DFT results

monoclinic IrMoNi<sub>2</sub>Si<sub>4</sub> (space group #6)
functional: GGA-PBEsol
mean distance d<sub>avg</sub> of the 10 nearest atoms from the Mo site: 2.643 Å